DFT results

[r2SCAN+rVV10] free-standing (101) slab of polar orthorhombic (Pca21) Hf0.5Zr0.5O2 with 8 cation layers, c is the polar axis, cation planes alternate between Hf and Zr, in-plane strain +1.5% (biaxial), nothing adsorbed (remark: not checked against measurements): σ_11 for bulk material strained to match the film (axis 1 along the 5.11 Å in-plane cell edge, tension positive) = 6.12 GPa, σ_yy of the identically strained bulk (in-plane y ⊥ 5.11 Å lattice vector, tensile > 0) = 4.60 GPa, magnitude of σ_xy in the identically strained bulk (x along the 5.11 Å cell edge, y in-plane) = 0.05 GPa